DFT results

DFT-r2SCAN gives substitutional Ag on the Al site in ordered In0.5Al0.5P (P-4m2) (remark: this charge state isn't settled) a closest silver–phosphorus distance, charge state +1 of 2.47 Å, a displacement of Ag from the lattice site in charge state +1 of 0.02 Å, a closest silver–phosphorus distance, charge state 0 of 2.44 Å and a displacement of Ag from the lattice site in charge state 0 of 0.12 Å.
DFT-r2SCAN gives substitutional Ag on the Al site in ordered Ga0.75Al0.25P (P-43m) (ordered alloy) a closest silver–phosphorus distance, charge state +1 of 2.47 Å, a displacement of Ag from the lattice site in charge state +1 of 0.01 Å, a closest silver–phosphorus distance, charge state -1 of 2.43 Å, a displacement of Ag from the lattice site in charge state -1 of 0.02 Å, a closest silver–phosphorus distance, charge state -2 of 2.43 Å and a displacement of Ag from the lattice site in charge state -2 of 0.01 Å.